First-principles data

## Rb3LiS2 in Ibam
r2SCAN+rVV10 results
electron effective mass along a: 0.32 m_e
electron effective mass me* along the b direction: 0.39 m_e
electron effective mass along the c axis: 0.46 m_e

## RbCuZnF6 in Imma
r²SCAN results
electron effective mass me* along the b direction: 1.8 m_e
electron effective mass along the c axis: 6.0 m_e
electron effective mass along a: 7.8 m_e

## YbBr2 in Pnnm
r2SCAN+rVV10 results
electron effective mass along the c axis: 0.32 m_e
electron effective mass me* along the b direction: 0.51 m_e
electron effective mass along a: 0.55 m_e

## Ce2OS2 in Pnma
r²SCAN results
electron effective mass along the c axis: 0.99 m_e
electron effective mass me* along the b direction: 1.0 m_e
electron effective mass along a: 2.4 m_e

## RbTlIn2Br8 in I-4
r2SCAN+rVV10 results
in-plane electron effective mass m*ab: 0.83 m_e
electron effective mass along the c axis: 1.5 m_e

## SrLuCuTe3 in Cmcm
r2SCAN+rVV10 results
electron effective mass along a: 0.25 m_e
electron effective mass me* along the b direction: 0.89 m_e
electron effective mass along the c axis: 0.91 m_e

## Sr3SiO5 in P4/ncc
r²SCAN results
in-plane electron effective mass m*ab: 0.43 m_e
electron effective mass along the c axis: 0.42 m_e

## Cs2LiHSe in Amm2
r2SCAN+rVV10 results
electron effective mass along a: 0.44 m_e
electron effective mass me* along the b direction: 0.54 m_e

## LiMg6ScO8 in P4/mmm
r²SCAN results
in-plane electron effective mass m*ab: 0.63 m_e

## CsPbBiCl6 in P312
r2SCAN+rVV10 results
in-plane electron effective mass m*ab: 0.76 m_e
electron effective mass along the c axis: 1.8 m_e

## Y3Ti4O12 in Pnma
r2SCAN+U results
electron effective mass me* along the b direction: 2.3 m_e
electron effective mass along the c axis: 8.4 m_e
electron effective mass along a: 8.8 m_e

## Mg3MnBr8 in R-3m
r2SCAN+U+rVV10 results
in-plane electron effective mass m*ab: 3.1 m_e
electron effective mass along the c axis: 29 m_e

## MgRu2O8 in P1
r2SCAN+rVV10 results
electron effective mass at 19° from c*: 2.5 m_e
electron mass in a direction 29° away from the perpendicular to the b–c plane: 7.0 m_e
me* at 35° from b: 35 m_e

## PdCrTaO6 in P4_2nm
r2SCAN+U results
in-plane electron effective mass m*ab: 1.0 m_e
electron effective mass along the c axis: 1.8 m_e

## K2HfBr6 in P21/c
r2SCAN+rVV10 results
electron effective mass at 2° from c*: 2.6 m_e
electron effective mass me* along the b direction: 3.4 m_e
electron mass 2° off the a-axis: 3.7 m_e

## Pr2CuO4 in Cmce
r²SCAN results
electron effective mass along a: 1.1 m_e
electron effective mass along the c axis: 1.3 m_e

## Tl2O in R-3m
r2SCAN+rVV10 results
in-plane electron effective mass m*ab: 0.16 m_e
electron effective mass along the c axis: 0.26 m_e

## Ag3VSe3S in R3m
r2SCAN+rVV10 results
in-plane electron effective mass m*ab: 5.4 m_e
electron effective mass along the c axis: 5.0 m_e

## ZrP2Se6 in R3
r2SCAN+rVV10 results
in-plane electron effective mass m*ab: 1.5 m_e
electron effective mass along the c axis: 2.6 m_e

## Mg3TiO2(BO3)2 in Pmc2_1
r²SCAN results
electron effective mass along a: 2.3 m_e
electron effective mass along the c axis: 18 m_e

## MgSe2O6F2 in P-3
r2SCAN+rVV10 results
in-plane electron effective mass m*ab: 0.66 m_e
electron effective mass along the c axis: 0.83 m_e

## Cs5AgPoO2 in P4/mmm
r2SCAN+rVV10 results
in-plane electron effective mass m*ab: 0.93 m_e
electron effective mass along the c axis: 0.40 m_e

## CsMgPuS3 in Cmcm
r2SCAN+rVV10 results
electron effective mass along the c axis: 6.0 m_e

## FrScS2 in R-3m
r2SCAN+rVV10 results
in-plane electron effective mass m*ab: 0.48 m_e
electron effective mass along the c axis: 0.63 m_e

## TlCdAsBr6 in P312
r2SCAN+rVV10 results
in-plane electron effective mass m*ab: 1.2 m_e
electron effective mass along the c axis: 0.68 m_e

## BaCdPoO in P6_3mc
r2SCAN+rVV10 results
in-plane electron effective mass m*ab: 0.12 m_e
electron effective mass along the c axis: 0.26 m_e

## Rb2UTe2Se in C2/m
r2SCAN+rVV10 results
electron mass 3° off the a-axis: 5.6 m_e
electron effective mass me* along the b direction: 9.8 m_e
electron effective mass at 3° from c*: 30 m_e

## ScVO4 in P2/c
r²SCAN results
electron effective mass along a direction 9° from [10−1]: 3.1 m_e
electron effective mass me* along the b direction: 3.6 m_e
electron effective mass along a direction 11° from [101]: 7.4 m_e

## Cr14MoO24 in P-1
r2SCAN+U results
me* at 4° from b: 25 m_e

## C15H15NO5 in P-1
r2SCAN+rVV10 results
electron effective mass along a direction 21° from [101]: 5.9 m_e
electron mass in a direction 27° away from the perpendicular to the b–c plane: 12 m_e
me* at 21° from b: 31 m_e

## NaLiGeF6 in P312
r²SCAN results
in-plane electron effective mass m*ab: 0.71 m_e
electron effective mass along the c axis: 0.72 m_e

## Rb2SmYSe4 in P2/m
r2SCAN+rVV10 results
electron effective mass me* along the b direction: 0.47 m_e
electron effective mass along a: 0.50 m_e
out-of-plane (⊥ ab) electron effective mass m*: 0.71 m_e